## CrHoTeO6 (P-31c, trigonal)
r2SCAN+U results
average Bader charge of Ho: 2.32 e
average Bader charge of Cr: 1.89 e
average Bader charge of Te: 3.44 e
average Bader charge of O: -1.28 e

## CaRbCsBr4 (I4mm, tetragonal)
r2SCAN+rVV10 results
average Bader charge of Cs: 0.86 e
average Bader charge of Rb: 0.88 e
average Bader charge of Ca: 1.54 e
average Bader charge of Br: -0.82 e

## Mg2La3Sb3O14 (R-3m, rhombohedral)
r2SCAN results
average Bader charge of La: 2.18 e
average Bader charge of Mg: 1.78 e
average Bader charge of Sb: 3.08 e
average Bader charge of O: -1.38 e

## SnZnAu4Sc2 (R-3m, rhombohedral)
r2SCAN results
average Bader charge of Sc: 1.66 e
average Bader charge of Au: -1.02 e
average Bader charge of Zn: 0.51 e
average Bader charge of Sn: 0.24 e